{"formula": "fcc Rh Σ11 (113)[1-10] symmetric tilt grain boundary containing H solute", "case": "most stable solute configuration, Γ = 1/0.84 atoms/nm²", "xc": "r2SCAN", "shortest H–Rh interatomic distance involving the solute [Å]": 1.87, "q_Bader of the H solute [e]": -0.09, "Voronoi atomic volume of segregated H [Å³]": 8.3}